Relaxed structures from a DFT study of Ru(acac)2(CO)2 adsorbed on Ru(10-15) precovered with 5.9 Al per nm²

They can include metastable forms and reference structures, such as a clean host or a free molecule. Learned potentials proposed many of the starting structures, and made any amorphous part.

A slab (Al10C12H14O6Ru101), relaxed in rev-vdW-DF2 with the first 50 atoms held:
143
Lattice="14.2115 0 0 -6.4626 11.9131 0 0 0 27.5" pbc="T T F"
Ru 7.378 0.919 6
Ru 6.086 3.301 6
Ru 4.793 5.684 6
Ru 3.501 8.067 6
Ru 2.208 10.449 6
Ru 0.273 0.148 6.134
Ru -1.02 2.53 6.134
Ru -2.312 4.913 6.134
Ru -3.605 7.296 6.134
Ru -4.897 9.678 6.134
Ru 4.793 1.058 6.803
Ru 3.501 3.441 6.803
Ru 2.208 5.824 6.803
Ru 0.916 8.206 6.803
Ru -0.377 10.589 6.803
Ru 11.899 0.287 6.937
Ru 10.607 2.67 6.937
Ru 9.314 5.053 6.937
Ru 8.022 7.435 6.937
Ru 6.729 9.818 6.937
Ru 2.208 1.198 7.607
Ru 0.916 3.581 7.607
Ru -0.377 5.963 7.607
Ru -1.669 8.346 7.607
Ru -2.962 10.729 7.607
Ru 9.314 0.427 7.741
Ru 8.022 2.81 7.741
Ru 6.729 5.192 7.741
Ru 5.437 7.575 7.741
Ru 4.144 9.957 7.741
Ru -0.377 1.338 8.41
Ru -1.669 3.72 8.41
Ru -2.962 6.103 8.41
Ru -4.254 8.485 8.41
Ru -5.547 10.868 8.41
Ru 6.729 0.567 8.544
Ru 5.437 2.949 8.544
Ru 4.144 5.332 8.544
Ru 2.852 7.714 8.544
Ru 1.559 10.097 8.544
Ru 11.25 1.477 9.214
Ru 9.957 3.86 9.214
Ru 8.665 6.242 9.214
Ru 7.372 8.625 9.214
Ru 6.08 11.008 9.214
Ru 4.144 0.706 9.348
Ru 2.852 3.089 9.348
Ru 1.559 5.471 9.348
Ru 0.267 7.854 9.348
Ru -1.026 10.237 9.348
Ru 8.651 1.603 10.016
Ru 7.343 3.984 10.013
Ru 6.049 6.373 10.014
Ru 4.768 8.765 10.018
Ru 3.485 11.142 10.014
Ru 1.56 0.844 10.122
Ru 0.265 3.23 10.125
Ru -1.027 5.617 10.13
Ru -2.315 7.994 10.137
Ru -3.604 10.37 10.128
Ru 6.07 1.756 10.814
Ru 4.782 4.139 10.825
Ru 3.489 6.518 10.817
Ru 2.195 8.9 10.815
Ru 0.903 11.285 10.818
Ru 13.142 0.961 10.962
Ru 11.876 3.347 10.978
Ru 10.575 5.743 10.966
Ru 9.287 8.115 10.964
Ru 7.991 10.512 10.972
Ru 3.483 1.888 11.578
Ru 2.186 4.275 11.581
Ru 0.907 6.669 11.562
Ru -0.381 9.046 11.568
Ru -1.668 11.424 11.558
Ru 10.57 1.101 11.743
Ru 9.285 3.494 11.673
Ru 7.992 5.882 11.651
Ru 6.692 8.269 11.689
Ru 5.39 10.649 11.763
Ru 0.904 2.032 12.354
Ru -0.418 4.426 12.369
Ru -1.731 6.776 12.425
Ru -3.016 9.151 12.422
Ru -4.264 11.534 12.356
Ru 7.936 1.237 12.546
Ru 2.771 10.748 12.532
Ru 6.647 3.608 12.595
Ru 5.358 5.991 12.593
Ru 4.059 8.36 12.553
Ru 11.261 4.589 13.174
Ru 9.975 6.956 13.171
Ru 8.697 9.327 13.166
Ru 5.425 1.408 13.314
Ru 4.102 3.771 13.332
Ru 2.839 6.16 13.314
Ru 1.575 8.565 13.301
Ru 0.282 10.945 13.308
Ru 7.541 11.741 13.331
Ru 12.641 2.284 13.359
Al 8.734 4.784 13.842
Al 7.482 7.108 13.849
Al 10.02 2.433 13.904
Al 6.223 9.495 13.946
Al 11.433 0.048 13.976
Al 0.309 6.376 14.018
Al -0.973 8.719 14.035
Al -2.237 11.074 14.01
Al 2.895 1.525 14.13
Al 1.544 3.96 14.139
C 0.666 0.417 14.978
C -0.57 2.623 14.987
O 3.731 11.544 15.355
O 1.779 0.745 15.491
O 0.309 3.374 15.512
H 0.904 11.738 15.457
Ru 13.129 0.86 15.676
H 3.355 8.383 15.724
O 5.797 9.504 15.677
C 9.327 0.393 15.907
C 9.475 1.836 15.978
H 8.528 2.341 16.202
H 4.555 7.196 16.209
C 1.602 11.68 16.348
C 4.056 8.121 16.543
H 10.986 4.513 16.58
H 1.741 10.615 16.567
C 10.593 2.431 16.71
C 5.05 9.222 16.701
O 11.686 1.854 16.926
H 7.573 0.3 17.171
C 10.43 3.829 17.245
H 9.386 4.161 17.286
O 6.831 11.532 17.31
H 3.492 7.927 17.464
C 5.178 9.915 17.902
H 10.894 3.889 18.239
C 6.06 10.992 18.168
H 4.558 9.573 18.73
H 12.252 0.694 19.533
C 6.128 11.559 19.563
H 7.176 11.573 19.895
H 5.521 10.998 20.283

A slab (Al10C12H14O6Ru101), relaxed in rev-vdW-DF2 with the first 50 atoms held:
143
Lattice="14.2115 0 0 -6.4626 11.9131 0 0 0 27.5" pbc="T T F"
Ru 7.378 0.919 6
Ru 6.086 3.301 6
Ru 4.793 5.684 6
Ru 3.501 8.067 6
Ru 2.208 10.449 6
Ru 0.273 0.148 6.134
Ru -1.02 2.53 6.134
Ru -2.312 4.913 6.134
Ru -3.605 7.296 6.134
Ru -4.897 9.678 6.134
Ru 4.793 1.058 6.803
Ru 3.501 3.441 6.803
Ru 2.208 5.824 6.803
Ru 0.916 8.206 6.803
Ru -0.377 10.589 6.803
Ru 11.899 0.287 6.937
Ru 10.607 2.67 6.937
Ru 9.314 5.053 6.937
Ru 8.022 7.435 6.937
Ru 6.729 9.818 6.937
Ru 2.208 1.198 7.607
Ru 0.916 3.581 7.607
Ru -0.377 5.963 7.607
Ru -1.669 8.346 7.607
Ru -2.962 10.729 7.607
Ru 9.314 0.427 7.741
Ru 8.022 2.81 7.741
Ru 6.729 5.192 7.741
Ru 5.437 7.575 7.741
Ru 4.144 9.957 7.741
Ru -0.377 1.338 8.41
Ru -1.669 3.72 8.41
Ru -2.962 6.103 8.41
Ru -4.254 8.485 8.41
Ru -5.547 10.868 8.41
Ru 6.729 0.567 8.544
Ru 5.437 2.949 8.544
Ru 4.144 5.332 8.544
Ru 2.852 7.714 8.544
Ru 1.559 10.097 8.544
Ru 11.25 1.477 9.214
Ru 9.957 3.86 9.214
Ru 8.665 6.242 9.214
Ru 7.372 8.625 9.214
Ru 6.08 11.008 9.214
Ru 4.144 0.706 9.348
Ru 2.852 3.089 9.348
Ru 1.559 5.471 9.348
Ru 0.267 7.854 9.348
Ru -1.026 10.237 9.348
Ru 8.638 1.596 10.023
Ru 7.353 3.983 10.013
Ru 6.053 6.375 10.015
Ru 4.755 8.754 10.022
Ru 3.467 11.133 10.014
Ru 1.566 0.847 10.145
Ru 0.27 3.232 10.141
Ru -1.031 5.612 10.14
Ru -2.319 7.994 10.146
Ru -3.612 10.373 10.14
Ru 6.075 1.759 10.801
Ru 4.795 4.144 10.825
Ru 3.49 6.517 10.796
Ru 2.209 8.889 10.778
Ru 0.9 11.302 10.778
Ru 13.165 0.974 10.952
Ru 11.874 3.366 10.968
Ru 10.589 5.743 10.983
Ru 9.293 8.124 10.977
Ru 8.001 10.497 10.964
Ru 3.504 1.905 11.57
Ru 2.212 4.283 11.566
Ru 0.892 6.629 11.578
Ru -0.398 9.042 11.572
Ru -1.699 11.439 11.563
Ru 10.588 1.102 11.687
Ru 9.293 3.485 11.681
Ru 8.004 5.882 11.66
Ru 6.697 8.271 11.681
Ru 5.405 10.659 11.685
Ru 0.866 2.014 12.417
Ru -0.431 4.4 12.44
Ru -3.012 9.173 12.446
Ru -4.313 11.535 12.444
Ru -1.704 6.771 12.452
Ru 6.685 3.617 12.586
Ru 5.376 6.015 12.589
Ru 7.986 1.226 12.7
Ru 4.093 8.403 12.695
Ru 2.879 10.81 12.711
Ru 7.389 11.736 13.148
Ru 12.573 2.18 13.15
Ru 11.271 4.564 13.201
Ru 9.973 6.953 13.191
Ru 8.677 9.338 13.201
Ru 5.438 1.421 13.301
Ru 4.176 3.812 13.304
Ru 2.841 6.172 13.297
Ru 1.484 8.549 13.251
Ru 0.235 10.886 13.265
Al 10.103 2.392 13.935
Al 8.76 4.755 13.875
Al 7.467 7.124 13.871
Al 6.234 9.547 13.929
Al 2.894 1.594 14.016
Al 1.63 3.939 14.012
Al 11.411 0.026 14.097
Al -2.283 11.15 14.072
Al 0.31 6.305 14.187
Al -1.078 8.665 14.151
C 8.812 0.181 14.291
C 3.709 9.673 14.266
O 9.869 0.848 15.026
O 4.822 10.196 15.023
Ru 1.982 10.274 15.122
H 6.766 1.39 15.918
O 0.051 6.15 15.943
O -1.566 8.674 15.938
H -4.249 8.767 16.093
O 1.752 8.441 16.227
C -2.327 9.575 16.473
O 0.376 10.712 16.504
C -1.988 10.949 16.49
C -0.628 11.472 16.51
H 5.117 1.621 16.588
C 6.043 1.039 16.675
H -2.751 11.63 16.879
C -3.655 9.102 16.967
C 0.144 6.187 17.23
C 1.666 8.185 17.464
H -4.212 9.873 17.512
H -0.393 4.147 17.584
H -1.742 5.284 17.641
H -3.508 8.216 17.604
H 6.499 1.216 17.664
C -0.688 5.151 17.933
C 0.921 7.081 17.962
H 3.329 9.406 18.034
C 2.355 9.102 18.443
H 1.747 10.014 18.561
H -0.597 5.202 19.024
H 0.912 6.95 19.044
H 2.491 8.639 19.428

A slab (Al10C12H14O6Ru101), relaxed in rev-vdW-DF2 with the first 50 atoms held:
143
Lattice="14.2115 0 0 -6.4626 11.9131 0 0 0 27.5" pbc="T T F"
Ru 7.378 0.919 6
Ru 6.086 3.301 6
Ru 4.793 5.684 6
Ru 3.501 8.067 6
Ru 2.208 10.449 6
Ru 0.273 0.148 6.134
Ru -1.02 2.53 6.134
Ru -2.312 4.913 6.134
Ru -3.605 7.296 6.134
Ru -4.897 9.678 6.134
Ru 4.793 1.058 6.803
Ru 3.501 3.441 6.803
Ru 2.208 5.824 6.803
Ru 0.916 8.206 6.803
Ru -0.377 10.589 6.803
Ru 11.899 0.287 6.937
Ru 10.607 2.67 6.937
Ru 9.314 5.053 6.937
Ru 8.022 7.435 6.937
Ru 6.729 9.818 6.937
Ru 2.208 1.198 7.607
Ru 0.916 3.581 7.607
Ru -0.377 5.963 7.607
Ru -1.669 8.346 7.607
Ru -2.962 10.729 7.607
Ru 9.314 0.427 7.741
Ru 8.022 2.81 7.741
Ru 6.729 5.192 7.741
Ru 5.437 7.575 7.741
Ru 4.144 9.957 7.741
Ru -0.377 1.338 8.41
Ru -1.669 3.72 8.41
Ru -2.962 6.103 8.41
Ru -4.254 8.485 8.41
Ru -5.547 10.868 8.41
Ru 6.729 0.567 8.544
Ru 5.437 2.949 8.544
Ru 4.144 5.332 8.544
Ru 2.852 7.714 8.544
Ru 1.559 10.097 8.544
Ru 11.25 1.477 9.214
Ru 9.957 3.86 9.214
Ru 8.665 6.242 9.214
Ru 7.372 8.625 9.214
Ru 6.08 11.008 9.214
Ru 4.144 0.706 9.348
Ru 2.852 3.089 9.348
Ru 1.559 5.471 9.348
Ru 0.267 7.854 9.348
Ru -1.026 10.237 9.348
Ru 8.652 1.603 10.008
Ru 7.35 3.988 10
Ru 6.053 6.372 10.015
Ru 4.753 8.757 10.026
Ru 3.487 11.139 10.005
Ru 1.567 0.85 10.145
Ru 0.274 3.23 10.145
Ru -1.023 5.609 10.137
Ru -2.311 7.997 10.15
Ru -3.604 10.384 10.138
Ru 6.068 1.761 10.825
Ru 4.78 4.144 10.813
Ru 3.493 6.526 10.833
Ru 2.179 8.911 10.786
Ru 0.894 11.271 10.829
Ru 8.002 10.5 10.944
Ru 13.162 0.978 10.953
Ru 11.868 3.36 10.961
Ru 10.582 5.74 10.961
Ru 9.294 8.115 10.956
Ru 3.504 1.902 11.582
Ru 2.212 4.293 11.586
Ru 8.004 5.88 11.649
Ru 0.916 6.645 11.574
Ru -0.388 9.047 11.58
Ru -1.653 11.432 11.582
Ru 10.585 1.105 11.68
Ru 9.286 3.485 11.672
Ru 6.692 8.267 11.689
Ru 5.393 10.628 11.72
Ru 0.852 2.002 12.432
Ru -0.442 4.366 12.423
Ru -1.721 6.753 12.443
Ru -3.019 9.176 12.44
Ru -4.319 11.549 12.42
Ru 7.952 1.312 12.53
Ru 6.662 3.631 12.569
Ru 5.402 6.011 12.564
Ru 4.078 8.418 12.559
Ru 2.859 10.822 12.622
Ru 7.413 11.707 13.147
Ru 12.557 2.175 13.176
Ru 11.252 4.562 13.189
Ru 9.973 6.949 13.18
Ru 8.689 9.338 13.151
Ru 5.423 1.443 13.316
Ru 4.171 3.799 13.299
Ru 1.532 8.546 13.301
Ru 2.872 6.199 13.392
Ru 0.294 10.962 13.516
Al 7.498 7.104 13.838
Al 11.455 0.002 13.934
Al 10.106 2.393 13.918
Al 8.748 4.756 13.865
Al 2.883 1.58 14.044
Al 1.594 3.934 14.023
Al 0.284 6.267 13.987
Al 6.254 9.513 13.95
Al -2.291 11.136 14.009
Al -1.249 8.588 14.118
C 8.534 0.039 14.227
O 8.848 1.235 14.761
C 0.607 9.485 14.954
Ru 2.366 10.249 15.191
O 3.328 6.937 15.334
O 4.5 11.267 15.604
H 5.349 5.21 15.725
O -0.305 8.916 15.714
O 6.011 8.898 15.664
H 3.851 4.372 16.12
C 3.801 6.496 16.43
C 4.523 5.181 16.459
H 11.551 1.665 16.848
C 5.025 11.459 16.804
O 2.786 9.334 16.922
C 6.237 9.273 16.877
H 8.08 8.323 17.308
C 5.831 10.512 17.416
C 11.14 0.839 17.458
H 10.045 0.97 17.461
H 4.915 4.929 17.453
C 3.645 7.217 17.644
H 6.659 7.299 17.572
C 7.045 8.32 17.699
C 3.1 8.492 17.838
H 6.16 10.73 18.432
H 11.533 0.915 18.478
H 3.969 6.701 18.548
H 7.062 8.584 18.763
C 2.885 8.996 19.245
H 1.816 9.217 19.383
H 3.431 9.941 19.387
H 3.203 8.272 20.005

A slab (Al10C12H14O6Ru101), relaxed in rev-vdW-DF2 with the first 50 atoms held:
143
Lattice="14.2115 0 0 -6.4626 11.9131 0 0 0 27.5" pbc="T T F"
Ru 7.378 0.919 6
Ru 6.086 3.301 6
Ru 4.793 5.684 6
Ru 3.501 8.067 6
Ru 2.208 10.449 6
Ru 0.273 0.148 6.134
Ru -1.02 2.53 6.134
Ru -2.312 4.913 6.134
Ru -3.605 7.296 6.134
Ru -4.897 9.678 6.134
Ru 4.793 1.058 6.803
Ru 3.501 3.441 6.803
Ru 2.208 5.824 6.803
Ru 0.916 8.206 6.803
Ru -0.377 10.589 6.803
Ru 11.899 0.287 6.937
Ru 10.607 2.67 6.937
Ru 9.314 5.053 6.937
Ru 8.022 7.435 6.937
Ru 6.729 9.818 6.937
Ru 2.208 1.198 7.607
Ru 0.916 3.581 7.607
Ru -0.377 5.963 7.607
Ru -1.669 8.346 7.607
Ru -2.962 10.729 7.607
Ru 9.314 0.427 7.741
Ru 8.022 2.81 7.741
Ru 6.729 5.192 7.741
Ru 5.437 7.575 7.741
Ru 4.144 9.957 7.741
Ru -0.377 1.338 8.41
Ru -1.669 3.72 8.41
Ru -2.962 6.103 8.41
Ru -4.254 8.485 8.41
Ru -5.547 10.868 8.41
Ru 6.729 0.567 8.544
Ru 5.437 2.949 8.544
Ru 4.144 5.332 8.544
Ru 2.852 7.714 8.544
Ru 1.559 10.097 8.544
Ru 11.25 1.477 9.214
Ru 9.957 3.86 9.214
Ru 8.665 6.242 9.214
Ru 7.372 8.625 9.214
Ru 6.08 11.008 9.214
Ru 4.144 0.706 9.348
Ru 2.852 3.089 9.348
Ru 1.559 5.471 9.348
Ru 0.267 7.854 9.348
Ru -1.026 10.237 9.348
Ru 8.638 1.596 10.023
Ru 7.353 3.983 10.014
Ru 6.053 6.375 10.015
Ru 4.755 8.754 10.022
Ru 3.467 11.133 10.013
Ru 1.566 0.847 10.145
Ru 0.27 3.232 10.141
Ru -1.031 5.612 10.141
Ru -2.319 7.994 10.146
Ru -3.612 10.373 10.14
Ru 6.075 1.759 10.801
Ru 4.794 4.144 10.825
Ru 3.49 6.517 10.797
Ru 2.209 8.889 10.778
Ru 0.901 11.302 10.778
Ru 13.165 0.974 10.952
Ru 11.874 3.366 10.968
Ru 10.589 5.743 10.983
Ru 9.293 8.124 10.977
Ru 8.001 10.497 10.963
Ru 3.504 1.905 11.57
Ru 2.212 4.283 11.566
Ru 0.892 6.63 11.578
Ru -0.398 9.042 11.572
Ru -1.699 11.439 11.562
Ru 10.588 1.102 11.687
Ru 9.293 3.485 11.681
Ru 8.003 5.882 11.66
Ru 6.696 8.271 11.681
Ru 5.405 10.659 11.685
Ru 0.866 2.014 12.418
Ru -0.431 4.4 12.44
Ru -3.013 9.172 12.446
Ru -4.314 11.535 12.444
Ru -1.705 6.771 12.452
Ru 6.685 3.617 12.586
Ru 5.376 6.015 12.589
Ru 7.987 1.226 12.7
Ru 4.093 8.403 12.695
Ru 2.879 10.811 12.711
Ru 7.388 11.736 13.148
Ru 12.573 2.18 13.151
Ru 11.27 4.564 13.201
Ru 9.973 6.953 13.191
Ru 8.676 9.338 13.201
Ru 5.438 1.421 13.302
Ru 4.176 3.812 13.303
Ru 2.842 6.172 13.297
Ru 1.484 8.549 13.252
Ru 0.235 10.884 13.263
Al 10.103 2.393 13.935
Al 8.76 4.755 13.875
Al 7.467 7.124 13.871
Al 6.233 9.547 13.929
Al 2.895 1.594 14.017
Al 1.63 3.939 14.013
Al 11.41 0.026 14.096
Al -2.286 11.149 14.069
Al 0.31 6.306 14.187
Al -1.078 8.666 14.151
C 8.811 0.182 14.291
C 3.708 9.673 14.266
O 9.867 0.849 15.026
O 4.821 10.196 15.023
Ru 1.981 10.277 15.122
H 6.566 1.413 15.753
O 0.049 6.159 15.942
O -1.564 8.674 15.94
H -4.246 8.76 16.095
O 1.753 8.447 16.235
C -2.326 9.572 16.477
O 0.372 10.718 16.503
C -1.992 10.948 16.498
C -0.634 11.474 16.519
C 6.035 1.044 16.654
H 5.101 1.607 16.767
H -2.758 11.623 16.888
C -3.653 9.094 16.97
C 0.111 6.214 17.231
H 6.702 1.236 17.51
C 1.65 8.198 17.472
H -4.213 9.862 17.517
H -0.474 4.188 17.596
H -1.799 5.353 17.613
H -3.504 8.207 17.604
C -0.754 5.201 17.928
C 0.884 7.107 17.967
H 3.327 9.391 18.06
C 2.339 9.111 18.455
H 1.749 10.035 18.554
H -0.685 5.263 19.02
H 0.854 6.987 19.05
H 2.45 8.655 19.447
